crystal	case	functional	remark	result
the gas-phase reaction WF6 + cyclo[OSiH2OSiH2OSiH2] → W(OSiH2OSiH2OSiH2F)F5	second reactant: a molecular model of a siloxane ring of three Si; surface modeled: silica	transition-state theory with Eckart tunneling on ωB97M-V//ωB97X-D3(BJ)	not checked against measurements; part of the path wasn't followed, so the barrier may be higher	log10 of the per-collision reaction probability at 100 °C in the high-pressure limit -15.1; log10 of the per-collision reaction probability at 200 °C in the high-pressure limit -13.0; log10 of the per-collision reaction probability at 300 °C in the high-pressure limit -11.6; log10 of the per-collision reaction probability at 400 °C in the high-pressure limit -10.6
the gas-phase ligand exchange WOF4 + Zn(C2H5)2 → WO(C2H5)F3 + Zn(C2H5)F	-	transition-state theory with Eckart tunneling on ωB97M-V//ωB97X-D3(BJ) (ωB97X-V for some structures)	not checked against measurements	log10 of the per-collision reaction probability at 100 °C in the high-pressure limit -8.0; log10 of the per-collision reaction probability at 200 °C in the high-pressure limit -7.6; log10 of the per-collision reaction probability at 300 °C in the high-pressure limit -7.3; log10 of the per-collision reaction probability at 400 °C in the high-pressure limit -7.1
clean TiN(100)	reaction [C4H7O]* + Mo(PhEt)2 → [C4H7O]Mo(PhEt)* + PhEt (Mo(PhEt)2 = bis(ethylbenzene)molybdenum) at a full inhibitor layer of butanal (bound by butanal → C4H7O* + ½ H2; 5.6 per nm²), 1.78 nm² cell, gas at 10 Pa	transition-state theory on rev-vdW-DF2//r2SCAN+rVV10	not checked against measurements; a higher saddle may lie on the way; from a constrained structure, not a true saddle; with estimated vibrations	lg of the reactive collision probability at the surface at 250 °C -47.5
gas-phase silylation Ti(N(CH3)2)2Cl2 + SiH4 → Ti(N(CH3)2)(SiH3)Cl2 + HN(CH3)2	-	transition-state theory with Eckart tunneling on ωB97M-V//ωB97X-D3(BJ)	not checked against measurements	log10 of the per-collision reaction probability at 100 °C in the high-pressure limit -25.3; log10 of the per-collision reaction probability at 200 °C in the high-pressure limit -21.0; log10 of the per-collision reaction probability at 300 °C in the high-pressure limit -18.1; log10 of the per-collision reaction probability at 400 °C in the high-pressure limit -16.0
Si(100)-(2×1), with one H on each dimer atom	reaction Mo(PhEt)2 → Mo(PhEt)* + PhEt (with further changes of bonds; Mo(PhEt)2 = bis(ethylbenzene)molybdenum), 1.18 nm² cell, gas at 10 Pa	transition-state theory on rev-vdW-DF2//r2SCAN+rVV10	this method missed its lab check on sticking probabilities; a lower path may exist; a structure isn't fully relaxed; from a constrained structure, not a true saddle; with estimated vibrations	lg of the reactive collision probability at the surface at 250 °C -18.6
the gas-phase oxidative addition Pt(CH3)2(cod) + Si2H6 → Pt(SiH3)2(CH3)2(cod)	cod: 1,5-cyclooctadiene	transition-state theory with Eckart tunneling on ωB97M-V//ωB97X-D3(BJ)	this method missed its lab check on rates; may be far slower at low pressure	log10 of the per-collision reaction probability at 100 °C in the high-pressure limit -16.4; log10 of the per-collision reaction probability at 200 °C in the high-pressure limit -14.3; log10 of the per-collision reaction probability at 300 °C in the high-pressure limit -12.9; log10 of the per-collision reaction probability at 400 °C in the high-pressure limit -11.9
clean Ru(0001)	reaction SiH(NMe2)3 → Si(NMe2)3* + H* (SiH(NMe2)3 = tris(dimethylamino)silane) at a full inhibitor layer of aniline (bound by aniline → C6H6N* + ½ H2; 1.9 per nm²), less one molecule per cell,, 1.57 nm² cell, gas at 10 Pa	transition-state theory on optB88-vdW//r2SCAN+rVV10	not checked against measurements; an upper limit; with estimated vibrations	lg of the reactive collision probability at the surface at 250 °C 0.0
gas-phase protolysis Ti(N(CH3)2)4 + N2H4 → Ti(N(CH3)2)3(NH2NH) + HN(CH3)2	-	transition-state theory with Eckart tunneling on ωB97M-V//ωB97X-D3(BJ)	this method missed its lab check on rates	log10 of the per-collision reaction probability at 100 °C in the high-pressure limit -11.5; log10 of the per-collision reaction probability at 200 °C in the high-pressure limit -10.5; log10 of the per-collision reaction probability at 300 °C in the high-pressure limit -9.7; log10 of the per-collision reaction probability at 400 °C in the high-pressure limit -9.2
clean W(110)	reaction WCl5 → WCl4* + Cl*, 1.13 nm² cell, gas at 10 Pa	transition-state theory on rev-vdW-DF2//r2SCAN+rVV10	this method missed its lab check on sticking probabilities; a lower, reacted state exists; an upper limit; no saddle was found	lg of the reactive collision probability at the surface at 250 °C 0.0
formation of CoHCl(CO)2(NO) from Co(CO)2(NO) and HCl by gas-phase oxidative addition	-	transition-state theory with Eckart tunneling on ωB97M-V//ωB97X-D3(BJ)	this method missed its lab check on rates; spin-contaminated; may be far slower at low pressure	log10 of the per-collision reaction probability at 100 °C in the high-pressure limit -7.1; log10 of the per-collision reaction probability at 200 °C in the high-pressure limit -6.5; log10 of the per-collision reaction probability at 300 °C in the high-pressure limit -6.0; log10 of the per-collision reaction probability at 400 °C in the high-pressure limit -5.7
clean Pt(111)	reaction Mo(PhEt)2 → Mo(PhEt)* + PhEt* (Mo(PhEt)2 = bis(ethylbenzene)molybdenum), 1.07 nm² cell, gas at 10 Pa	transition-state theory on rev-vdW-DF2//r2SCAN+rVV10	this method missed its lab check on sticking probabilities; a structure isn't fully relaxed; from a constrained structure, not a true saddle; its electronic state is in doubt; with estimated vibrations	lg of the reactive collision probability at the surface at 250 °C 0.0
gas-phase reaction MoH2Cp2 + Si(OH)(NH2)3 → MoH(OSi(NH2)3)Cp2 + H2	second reactant: a molecular model of a silanol on nitride; surface modeled: silicon nitride	transition-state theory with Eckart tunneling on ωB97M-V//ωB97X-D3(BJ)	not checked against measurements	log10 of the per-collision reaction probability at 100 °C in the high-pressure limit -33.3; log10 of the per-collision reaction probability at 200 °C in the high-pressure limit -27.6; log10 of the per-collision reaction probability at 300 °C in the high-pressure limit -23.9; log10 of the per-collision reaction probability at 400 °C in the high-pressure limit -21.2